DFT results

With HSEsol, we obtain for tetragonal ordered NaIn0.5Ga0.5Te2 (space group I-42m, #121) a theoretical band gap of 1.08 eV.

With r2SCAN+rVV10, we obtain for monoclinic Li2TcBr6 (space group C2/m, #12) a maximum on-site magnetic moment of 1.97 Bohr magnetons, a saturation magnetisation μ_0M_s of 0.00 T, a spin polarization ratio at the Fermi energy (absolute value) of 0.0 % and a magnetic energy difference ΔE = E_other − E_FM (lowest-energy other order) of -5.5 meV per magnetic atom.